Computed values

We ran r²SCAN+rVV10 on a shorted MIM capacitor with a wurtzite Al$_{0.67}$Sc$_{0.33}$N(0001) dielectric and Pt(111) electrodes (8 cation planes thick, ordered alloy with zigzag chains of the rarer cation, fcc Pt strained to fit the film, abrupt single-domain model, polarized from bottom to top, with one added N atom in the top electrode, one per 55 Å², neutral cell, planes counted from the interface that the polarization points away from) (remark: not checked against measurements) and found that its mean cation Bader charge q$_{Bader}$ in cation plane 1 is 2.23 e, its mean cation Bader charge q$_{Bader}$ in cation plane 2 is 2.23 e, its mean cation Bader charge q$_{Bader}$ in cation plane 3 is 2.23 e, its mean cation Bader charge q$_{Bader}$ in cation plane 4 is 2.23 e, its mean cation Bader charge q$_{Bader}$ in cation plane 5 is 2.23 e and its mean cation Bader charge q$_{Bader}$ in cation plane 6 is 2.23 e.

When a shorted MIM capacitor with a wurtzite Al$_{0.67}$Sc$_{0.33}$N(0001) dielectric and Mo(110) electrodes (8 cation planes thick, ordered alloy with zigzag chains of the rarer cation, bcc Mo strained to fit the film, abrupt single-domain model, polarized from bottom to top, with one N vacancy in the layer of cation plane 2 from the bottom, one per 83 Å², neutral cell, planes counted from the interface that the polarization points away from) is calculated with r²SCAN+rVV10 (remark: not checked against measurements), the mean cation Bader charge q$_{Bader}$ in cation plane 1 is 2.16 e, the mean cation Bader charge q$_{Bader}$ in cation plane 2 is 2.07 e, the mean cation Bader charge q$_{Bader}$ in cation plane 3 is 2.23 e, the mean cation Bader charge q$_{Bader}$ in cation plane 4 is 2.22 e, the mean cation Bader charge q$_{Bader}$ in cation plane 5 is 2.22 e and the mean cation Bader charge q$_{Bader}$ in cation plane 6 is 2.23 e.